First-principles data

lithium nickel oxide (C2/m)
functional: r²SCAN+U
vibrational free energy at 50 K: 71 meV atom⁻¹
vibrational free energy at 100 K: 71 meV atom⁻¹
vibrational free energy at 200 K: 65 meV atom⁻¹
vibrational free energy at 298 K: 53 meV atom⁻¹
vibrational free energy at 600 K: -20 meV atom⁻¹
vibrational free energy at 1000 K: -171 meV atom⁻¹

HgP2 (Pna21)
functional: r²SCAN
piezoelectric stress coefficient e_33 maximized over crystal orientation: 0.10 C/m2
longitudinal d_max: 1.3 pC/N
maximum shear piezoelectric response d_shear: 2.7 pC/N
magnitude of the hydrostatic piezoelectric coefficient d_h: 3.1 pC/N
longitudinal g_max: 10.5 mV m/N
(k_t²)_max: 0.1 %

GeHgTe (P3m1)
functional: r²SCAN+rVV10
ΔH_f: 0.02 eV per atom

tolovkite (IrSbS) (P213), at 600 K
functional: r²SCAN
wavenumber below which vibrational modes carry 50% of the heat current: 65 cm-1
wavenumber below which vibrational modes carry 90% of the heat current: 115 cm-1

Ca2GaO6Sb (P21/c), at a temperature of 300 K
functional: r²SCAN
frequency at which the normalised accumulated lattice thermal conductivity for 100 nm crystallites reaches 50%: 102 cm-1
frequency at which the normalised accumulated lattice thermal conductivity for 100 nm crystallites reaches 90%: 300 cm-1

urusovite AlAsCuO5
functional: r²SCAN
calculated E_g^dir: 1.88 eV

RbAuBr4 (P21/c)
functional: r²SCAN and r²SCAN+rVV10
wavenumber of the highest-lying longitudinal polar phonon: 251 cm-1

BaAg2 (P6/mmm)
functional: r²SCAN
electron-phonon resistivity at 300 K: 14.0 μΩ-cm

HfNiSi (Pnma)
functional: r²SCAN
compressive thermal stress along a per unit temperature rise in a fixed cell at 300 K: 4.1 MPa/K
thermal pressure coefficient along the b axis at 300 K: 5.0 MPa/K
thermal pressure slope ∂P_th/∂T along c at 300 K: 4.2 MPa/K

RhO2 (P42/mnm)
functional: r²SCAN
average phonon frequency: 433 cm-1
first-moment Debye temperature: 831 K
widest phononic band gap: 141 cm-1
ZPE: 80.6 meV atom⁻¹
gravimetric heat capacity at constant volume (298 K): 0.384 J/(g K)

As2BeGe (I-42d), hole carriers
functional: HSE06 + spin-orbit coupling
maximum PF/τ at 300 K: 7.2 ×10¹⁰ W/(m K² s)
maximum PF/τ at 600 K: 26 ×10¹⁰ W/(m K² s)
maximum PF/τ at 900 K: 54 ×10¹⁰ W/(m K² s)

defect chalcopyrite CdIn2Te4 (I-4), holes
functional: r²SCAN + spin-orbit coupling
maximum PF/τ at 300 K: 6.1 ×10¹⁰ W/(m K² s)
maximum PF/τ at 600 K: 19 ×10¹⁰ W/(m K² s)
maximum PF/τ at 900 K: 33 ×10¹⁰ W/(m K² s)

copper hydroxyfluoride (P21/c)
functional: r²SCAN+rVV10
formation energy relative to the convex hull: 5 meV atom⁻¹
E_coh: 3.88 eV per atom
density: 4.29 g/cm3

CaAl2Si6O16 (P1)
functional: r²SCAN
piezoelectric stress coefficient e_33 maximized over crystal orientation: 0.51 C/m2
(k_t²)_max: 8.4 %

3R-CaGe2 (R-3m)
functional: r²SCAN
Δa/a (%) per 1% ΔV/V: 0.34
percent c-axis strain at 1% volumetric strain: 0.32

AuLaSeSrTe2 (Cmcm), hole carriers
functional: r²SCAN + spin-orbit coupling
remark: The undoped crystal's own electrons and holes change the coefficient by 10 μV/K or more up to 10¹⁸ per cm³ at 900 K, and the second set's often at heavier doping and lower temperature too. Those values hang on the gap, and on giving electrons and holes the same relaxation time. r2SCAN usually makes a gap too narrow. HSE06 gives these bands a gap of 1.34 eV
S (900 K, doping 1e+18 cm⁻³): 607 uV/K
S (900 K, doping 1e+19 cm⁻³): 437 uV/K
S (900 K, doping 1e+20 cm⁻³): 250 uV/K
S (900 K, doping 1e+21 cm⁻³): 106 uV/K